We ran HSE03 on AgCu2Pt(100) (space group No. 139) (thickness t = 4.0 Å) and found that its calculated band-gap energy is 0.00 eV.